Computed values

compound; symmetry; system; theory; remark; result; lab value
ordered W0.5Mo0.5S0.5TeSe0.5; Pmn21, orthorhombic; +3.6% biaxial strain parallel to (010); PBE+D3(BJ); doubtful: the gap is so narrow that the bands may be inverted; mean electron effective mass 0.63 electron masses; -
CdPtLa2Ge2; P-6m2, hexagonal; -; PBE; -; volume 24.9 Å³ per atom; -
BiSbS3; C2, monoclinic; -; PBE; -; mean electron effective mass 0.54 electron masses; -
AlInTe3; P63/mmc, hexagonal; -; PBEsol; -; lowest optical phonon at the zone centre (negative if imaginary) -85.43 cm⁻¹; -
CuPt-type AgPt; -; -; PBE; -; volume 16.4 Å³ per atom; -
SnInCu; Cm, monoclinic; -; WC; -; "density of states within about 0.2 eV of the Fermi level 0.342 states/eV per atom; mean Fermi velocity 10.98 10⁵ m/s"; -
BiTeF; P63mc, hexagonal; -; PET-MAD-S 1.6+D3(BJ) (machine-learned potential); -; "shear modulus (Hill average) 10.70 GPa; Young's modulus (Hill average) 28.79 GPa; elastic constant C11 78.02 GPa; elastic constant C12 30.81 GPa; elastic constant C13 16.43 GPa; elastic constant C33 30.91 GPa"; -
tin disulfide (SnS2); I-42d, tetragonal; -; LDA; -; "density 4.023 g/cm³; mean distance to the nearest neighbour 2.401 Å; lattice constant a 5.377 Å; lattice constant c 10.44 Å; mean distance from the Sn site to its 4 nearest neighbours 2.401 Å"; SnS2 (α): density = 4.5 g/cm³
Ag2YTm; Fm-3m, cubic; -1.5% biaxial strain parallel to (111); MACE-MPA-0 (machine-learned potential); -; "energy relative to the unstrained cell 4.318 meV/atom; mean in-plane stress, positive in tension -1.989 GPa"; -
Nb3SrBa2O9; P-3m1, trigonal; -; MACE-MPA-0 (machine-learned potential); without LO-TO splitting; highest zone-center phonon frequency 575 cm⁻¹; -
AlCuNi; I4mm, tetragonal; +2% biaxial strain parallel to (100); PBEsol; -; volume 11.7 Å³ per atom; -
NaTlO; P63mc; -; PET-OMat-S (machine-learned potential); without LO-TO splitting; highest zone-center phonon frequency 398 cm⁻¹; -